## TiMo₆Co intermetallic (C2/m, no. 12), neutral Co_Mo defect (next to 2 Co, 10 Mo and 2 Ti), 24-atom cell, from the pure elements
SevenNet-l3i5 (machine-learned potential) results
E_f: 0.22 eV

## Sc₂NbZn intermetallic (P4/mmm, no. 123), neutral Sc_Nb defect, 32-atom cell, from the pure elements
DFT (PBEsol) results
E_f: -0.25 eV

## Hf3Zr4N7 (C2/m), neutral H interstitial, 42-atom cell, from the pure elements
r2SCAN meta-GGA results
E_f: 1.29 eV

## InGa4AlSb6 (Pm), neutral In-on-Ga antisite (site 1 of 4), 24-atom cell, from the pure elements
vdW-DF results
remark: doubtful: it includes the strain energy of another functional's geometry
E_f: 0.53 eV

## magnesium cadmium zinc oxide (Mg₂CdZn₂O₅) (C2, no. 5), neutral V_O defect (next to 2 Mg and 2 Zn), 30-atom cell, from the pure elements
MACE-MPA-0+D3(BJ) (machine-learned potential) results
E_f: 5.38 eV

## VNi5 (Cmmm), neutral Ni vacancy (site 2 of 3), 36-atom cell, Ni-rich
r2SCAN meta-GGA results
E_f: 1.68 eV

## Hg2Zn2OF6 (Fd-3m), neutral Ar interstitial, 44-atom cell, from the pure elements
r2SCAN meta-GGA results
E_f: 3.63 eV

## YRu₂GeC (Cmcm, no. 63), neutral Cᵢ defect, 30-atom cell, from the pure elements
r2SCAN meta-GGA results
E_f: 1.61 eV

## SiGe₅N₈ (Pm, no. 6), neutral Si_Ge defect (site 2 of 5), 28-atom cell, from the pure elements
HSE06 hybrid DFT results
remark: doubtful: it includes the strain energy of another functional's geometry
E_f: -2.44 eV

## Ga₆PSb₅ (P3m1, no. 156), neutral V_Sb defect (site 1 of 5), 36-atom cell, from the pure elements
r2SCAN meta-GGA results
remark: doubtful
E_f: 3.05 eV

## W3Ag (Pm-3m), neutral W vacancy, 32-atom cell, W-rich
PET-MAD-S 1.6 (machine-learned potential) results
E_f: 1.68 eV

## PtAgCu₆ intermetallic (P4/mmm, no. 123), neutral V_Ag defect, 32-atom cell, from the pure elements
rev-vdW-DF2 results
remark: doubtful: it includes the strain energy of another functional's geometry
E_f: 1.06 eV

## Cu₂HgSiSe₄ (I-42m, no. 121), neutral Hgᵢ defect, 32-atom cell, from the pure elements
DFT (PBEsol) results
E_f: 2.38 eV

## Sn₂Ge₂STe₃ (Pm, no. 6), neutral V_Te defect (next to 1 Ge and 2 Sn), 32-atom cell, from the pure elements
HSE06 hybrid DFT results
remark: doubtful: it includes the strain energy of another functional's geometry
E_f: 1.74 eV

## platinum palladium arsenide (PtPd₈As₂) (P-1, no. 2), neutral V_As defect, 33-atom cell, from the pure elements
HSE06 hybrid DFT results
remark: doubtful: it includes the strain energy of another functional's geometry
E_f: 2.44 eV

## ZrCoPt2 (I4/mmm), neutral Zr vacancy, 36-atom cell, from the pure elements
SevenNet-l3i5 (machine-learned potential) results
E_f: 4.27 eV

## ZrTi3Sb2P2 (P3m1), neutral Zr-on-Sb antisite (next to 3 Ti and 3 Zr), 32-atom cell, from the pure elements
DFT (PBEsol) results
E_f: 3.49 eV

## Zr₂Cu₂GeSiSb₂ (P-4m2, no. 115), neutral Cu_Si defect, 32-atom cell, from the pure elements
r2SCAN+D3(BJ) results
remark: doubtful: it includes the strain energy of another functional's geometry
E_f: 1.09 eV

## ScHfPtPd intermetallic (F-43m, no. 216), neutral V_Pd defect, 32-atom cell, from the pure elements
r2SCAN meta-GGA results
E_f: 1.78 eV

## La₄Sb₃O₄ (C2, no. 5), neutral V_O defect (site 2 of 3), 33-atom cell, from the pure elements
HSE06 hybrid DFT results
remark: doubtful: it includes the strain energy of another functional's geometry
E_f: 5.68 eV

## iron germanide (Fe₅Ge) (P-3m1, no. 164), neutral V_Ge defect, 36-atom cell, Fe-rich
DFT (PBEsol) results
E_f: 2.34 eV

## palladium telluride (Pd₅Te) (Cmmm, no. 65), neutral V_Pd defect (site 1 of 3), 36-atom cell, Pd-rich
DFT (PBEsol) results
E_f: 0.27 eV

## Y₄SbAsSe₂ (P2/m, no. 10), neutral V_Y defect (next to 2 As, 1 Sb and 3 Se), 32-atom cell, from the pure elements
HSE06 hybrid DFT results
remark: doubtful: it includes the strain energy of another functional's geometry
E_f: 2.29 eV

## Sr₃Pd₇In₂ intermetallic (C2/m, no. 12), neutral V_In defect, 36-atom cell, from the pure elements
DFT (PBEsol) results
E_f: 1.56 eV

## palladium copper gallium oxide (PdCuGaO₄) (Imma, no. 74), neutral V_Cu defect, 28-atom cell, from the pure elements
r2SCAN meta-GGA results
E_f: 1.66 eV

## tin zirconium niobium sulfide (SnZrNb₂S₈) (P3m1, no. 156), neutral V_S defect (site 3 of 8), 48-atom cell, from the pure elements
HSE06+D3(BJ) results
remark: doubtful: it includes the strain energy of another functional's geometry
E_f: 4.34 eV

## Nb7Rh (R-3m), neutral Nb vacancy (site 1 of 3), 32-atom cell, Rh-rich
DFT (PBEsol) results
E_f: 3.24 eV

## zirconium titanium nitride (Zr₅Ti₃N₈) (Cmm2, no. 35), neutral V_Ti defect (site 1 of 2), 32-atom cell, from the pure elements
r2SCAN+D3(BJ)-ATM results
E_f: 3.15 eV

## Ba2RhPdGa (P4/nmm), neutral Ga vacancy, 30-atom cell, from the pure elements
r2SCAN meta-GGA results
E_f: 2.53 eV

## ThPdPb intermetallic (F-43m, no. 216), neutral V_Pd defect, 24-atom cell, from the pure elements
PET-MAD-S 1.6 (machine-learned potential) results
E_f: 1.54 eV

## scandium indium sulfide (ScIn₂S₄) (Imma, no. 74), neutral Scᵢ defect, 28-atom cell, from the pure elements
DFT (PBEsol) results
E_f: -2.67 eV

## Ti₄RhCo intermetallic (P4/mmm, no. 123), neutral Co_Ti defect (next to 4 Co, 1 Rh and 9 Ti), 24-atom cell, from the pure elements
PET-OMat-S (machine-learned potential) results
E_f: 0.64 eV